With GGA-PBEsol, we obtain for Sc3CrS6 [R-3] a formation energy of -1.63 eV atom⁻¹.
Calculations on the (010) surface of monoclinic MgHgZnTe3 [Cm] (4.5 Å film) with r2SCAN+D4 yield a conduction band minimum below the vacuum level of 3.27 eV.
Calculations on the (10-11) surface of rhombohedral Sr2Ca2Zn3 [R-3m] (8.9 Å film) with HSE12 yield a density of states N(E) averaged over approximately EF ± 0.2 eV of 0.385 states/eV per atom.
Calculations on monoclinic MgMnBi2S4Br2 [C2/m] with PBEsol+DMFT (remark: not the ground state) yield a max. long-lived d moment (PM state) of 4.806 μB and a max. d-shell μ_inst of 4.826 μB.
With MACE-MPA-0 (machine-learned potential), we obtain for the (001) surface of YInO3 [Pnma] (5.5 Å film) a surface energy of 1.27 J/m2.
With r²SCAN, we obtain for the (001) surface of ZrNiGe [P4/nmm] (12.8 Å film) an average nearest-neighbor distance of 2.552 angstrom, a slab thickness d between the centres of the outermost atoms of 10.13 angstrom and a minimum atomic pair distance r_min of 2.461 angstrom.
With HSE, we obtain for the (110) surface of orthorhombic CaLaNiCu [Amm2] (7.1 Å film) (remark: doubtful: it includes the strain energy of another functional's geometry) a surface energy of 0.76 J/m2.
Calculations on a neutral Se-on-Sc antisite in YScSe2 [P4/mmm] (32-atom cell) with r2SCAN+D3(BJ)-ATM+SOC yield a density of states N(E) averaged over approximately EF ± 0.4 eV of 0.506 states/eV per atom.
With optB88-vdW, we obtain for Pb substituting for Al in Pt3Al [I4/mcm] (1 in 8) a density of states N(E) averaged over approximately EF ± 0.4 eV of 0.524 states/eV per atom.
With r²SCAN, we obtain for a (11-20) slab of Co3Cu (about 7 Å thick ({110} on the underlying cubic axes), with Pt for the outermost Cu) a vacuum work function of 4.71 eV.
Calculations on Ag2Nb2SeS5 [Cm] with PET-OMAD-S (machine-learned potential) yield a V/N of 18.2 Å³ per atom.
Calculations on monoclinic YMoN3 [P2_1/m] with r²SCAN yield an electron effective mass of 0.87 m₀.